{"formula": "gas-phase reaction Ti(NMe2)3(Me-amd) → Ti(NMe2)2(Me-amd) + NMe2", "case": "Me-amd: N,N'-dimethylacetamidinato", "xc": "a collision-limit estimate on r²SCAN-D4//PBE0-D3(BJ)", "remark": "not checked against measurements", "common logarithm of an upper bound on the high-pressure-limit rate constant in s⁻¹ at 200 °C": -9.4, "common logarithm of an upper bound on the high-pressure-limit rate constant in s⁻¹ at 300 °C": -4.2, "common logarithm of an upper bound on the high-pressure-limit rate constant in s⁻¹ at 400 °C": -0.6}
{"formula": "gas-phase reaction Si(OMe)3(OtBu) → Si(OMe)2(OtBu) + OMe", "xc": "a collision-limit estimate on ωB97M(2)//PBE0-D3(BJ)", "remark": "not checked against measurements", "common logarithm of an upper bound on the high-pressure-limit rate constant in s⁻¹ at 200 °C": -37.8, "common logarithm of an upper bound on the high-pressure-limit rate constant in s⁻¹ at 300 °C": -27.8, "common logarithm of an upper bound on the high-pressure-limit rate constant in s⁻¹ at 400 °C": -20.7}
{"formula": "gas-phase reaction Ir(iPr-amd)(chd) → Ir(iPr-amd) + chd", "case": "chd: 1,3-cyclohexadiene, iPr-amd: N,N'-diisopropylacetamidinato", "xc": "a collision-limit estimate on r²SCAN-D4//PBE0-D3(BJ)", "remark": "not checked against measurements", "common logarithm of an upper bound on the high-pressure-limit rate constant in s⁻¹ at 200 °C": -25.4, "common logarithm of an upper bound on the high-pressure-limit rate constant in s⁻¹ at 300 °C": -17.4, "common logarithm of an upper bound on the high-pressure-limit rate constant in s⁻¹ at 400 °C": -11.8}
{"formula": "the gas-phase reaction Sr(mmp)2 → Sr(mmp) + mmp", "case": "mmp: 1-methoxy-2-methyl-2-propoxo", "xc": "a collision-limit estimate on CCSD(T)//PBE0-D3(BJ)", "remark": "not checked against measurements", "common logarithm of an upper bound on the high-pressure-limit rate constant in s⁻¹ at 200 °C": -29.2, "common logarithm of an upper bound on the high-pressure-limit rate constant in s⁻¹ at 300 °C": -20.5, "common logarithm of an upper bound on the high-pressure-limit rate constant in s⁻¹ at 400 °C": -14.4}
{"formula": "the gas-phase reaction SiCl3(NSi2H6) → SiCl3 + NSi2H6", "case": "NSi2H6: disilylamido", "xc": "a collision-limit estimate on PBE0-D3(BJ)", "remark": "not checked against measurements", "common logarithm of an upper bound on the high-pressure-limit rate constant in s⁻¹ at 200 °C": -30.7, "common logarithm of an upper bound on the high-pressure-limit rate constant in s⁻¹ at 300 °C": -21.8, "common logarithm of an upper bound on the high-pressure-limit rate constant in s⁻¹ at 400 °C": -15.6}
{"formula": "the gas-phase reaction [La(iPr)3]2 → 2 La(iPr)3", "xc": "a collision-limit estimate on ωB97M-V//PBE0-D3(BJ)", "remark": "not checked against measurements", "common logarithm of an upper bound on the high-pressure-limit rate constant in s⁻¹ at 200 °C": 1.8, "common logarithm of an upper bound on the high-pressure-limit rate constant in s⁻¹ at 300 °C": 5.0, "common logarithm of an upper bound on the high-pressure-limit rate constant in s⁻¹ at 400 °C": 7.2}
{"formula": "gas-phase reaction SiMe3(vinyl) → SiMe3 + vinyl", "xc": "a collision-limit estimate on PBE0-D3(BJ)", "remark": "not checked against measurements", "common logarithm of an upper bound on the high-pressure-limit rate constant in s⁻¹ at 200 °C": -25.2, "common logarithm of an upper bound on the high-pressure-limit rate constant in s⁻¹ at 300 °C": -17.5, "common logarithm of an upper bound on the high-pressure-limit rate constant in s⁻¹ at 400 °C": -12.1}
{"formula": "gas-phase reaction MoF5(NiPr2) → MoF5 + NiPr2", "xc": "a collision-limit estimate on ωB97M(2)//PBE0-D3(BJ)", "remark": "not checked against measurements", "common logarithm of an upper bound on the high-pressure-limit rate constant in s⁻¹ at 200 °C": -2.5, "common logarithm of an upper bound on the high-pressure-limit rate constant in s⁻¹ at 300 °C": 1.5, "common logarithm of an upper bound on the high-pressure-limit rate constant in s⁻¹ at 400 °C": 4.3}
{"formula": "gas-phase reaction [Sc(SiMe3)3]2 → 2 Sc(SiMe3)3", "xc": "a collision-limit estimate on PBE0-D3(BJ)", "remark": "not checked against measurements", "common logarithm of an upper bound on the high-pressure-limit rate constant in s⁻¹ at 200 °C": -17.7, "common logarithm of an upper bound on the high-pressure-limit rate constant in s⁻¹ at 300 °C": -10.7, "common logarithm of an upper bound on the high-pressure-limit rate constant in s⁻¹ at 400 °C": -5.9}
{"formula": "gas-phase reaction [Cd(OEt)2]2 → 2 Cd(OEt)2", "xc": "a collision-limit estimate on ωB97M(2)//PBE0-D3(BJ)", "remark": "not checked against measurements", "common logarithm of an upper bound on the high-pressure-limit rate constant in s⁻¹ at 200 °C": 0.9, "common logarithm of an upper bound on the high-pressure-limit rate constant in s⁻¹ at 300 °C": 4.1, "common logarithm of an upper bound on the high-pressure-limit rate constant in s⁻¹ at 400 °C": 6.3}
{"formula": "gas-phase reaction SiF3(dmp) → SiF3 + dmp", "case": "dmp: 3-dimethylaminopropyl", "xc": "a collision-limit estimate on CCSD(T)//PBE0-D3(BJ)", "remark": "not checked against measurements", "common logarithm of an upper bound on the high-pressure-limit rate constant in s⁻¹ at 200 °C": -26.4, "common logarithm of an upper bound on the high-pressure-limit rate constant in s⁻¹ at 300 °C": -18.1, "common logarithm of an upper bound on the high-pressure-limit rate constant in s⁻¹ at 400 °C": -12.2}
{"formula": "the gas-phase reaction Bi(NHMe)3 → Bi(NHMe)2 + NHMe", "xc": "a collision-limit estimate on r²SCAN-D4//PBE0-D3(BJ)", "remark": "not checked against measurements", "common logarithm of an upper bound on the high-pressure-limit rate constant in s⁻¹ at 200 °C": -2.4, "common logarithm of an upper bound on the high-pressure-limit rate constant in s⁻¹ at 300 °C": 1.3, "common logarithm of an upper bound on the high-pressure-limit rate constant in s⁻¹ at 400 °C": 4.0}
{"formula": "gas-phase reaction InH2(tBu) → InH2 + tBu", "xc": "a collision-limit estimate on PBE0-D3(BJ)", "remark": "not checked against measurements", "common logarithm of an upper bound on the high-pressure-limit rate constant in s⁻¹ at 200 °C": -3.7, "common logarithm of an upper bound on the high-pressure-limit rate constant in s⁻¹ at 300 °C": 0.1, "common logarithm of an upper bound on the high-pressure-limit rate constant in s⁻¹ at 400 °C": 2.8}
{"formula": "gas-phase reaction IrCl2 → IrCl + Cl", "xc": "a collision-limit estimate on CCSD(T)//PBE0-D3(BJ)", "remark": "not checked against measurements; spin-orbit coupling is treated only roughly", "common logarithm of an upper bound on the high-pressure-limit rate constant in s⁻¹ at 200 °C": -26.2, "common logarithm of an upper bound on the high-pressure-limit rate constant in s⁻¹ at 300 °C": -18.7, "common logarithm of an upper bound on the high-pressure-limit rate constant in s⁻¹ at 400 °C": -13.4}
{"formula": "gas-phase reaction SiMe3(NEt2) → SiMe3 + NEt2", "xc": "a collision-limit estimate on PBE0-D3(BJ)", "remark": "not checked against measurements", "common logarithm of an upper bound on the high-pressure-limit rate constant in s⁻¹ at 200 °C": -21.0, "common logarithm of an upper bound on the high-pressure-limit rate constant in s⁻¹ at 300 °C": -13.9, "common logarithm of an upper bound on the high-pressure-limit rate constant in s⁻¹ at 400 °C": -9.0}
{"formula": "gas-phase reaction Ga(nacnac)3 → Ga(nacnac)2 + nacnac", "case": "nacnac: N,N'-dimethyl-2,4-pentanediiminato", "xc": "a collision-limit estimate on PBE0-D3(BJ)", "remark": "not checked against measurements", "common logarithm of an upper bound on the high-pressure-limit rate constant in s⁻¹ at 200 °C": -5.8, "common logarithm of an upper bound on the high-pressure-limit rate constant in s⁻¹ at 300 °C": -0.7, "common logarithm of an upper bound on the high-pressure-limit rate constant in s⁻¹ at 400 °C": 2.8}